DFT results

AlTa₄Te₄Se₄ (F4̄3m) / PET-MAD-S 1.6 (machine-learned potential) / atomic volume 25.7 Å³ per atom
Ti₂EuBa₄N₆ (P1̄) / PBE+U / atomic volume 19.7 Å³ per atom
GeSi₃C₆ (R3m), under 0.5 GPa pressure / GFN1-xTB (tight binding) / atomic volume 10.6 Å³ per atom
FeCsAs₃O₉ (P6̄c2) / PBE+U / atomic volume 17.1 Å³ per atom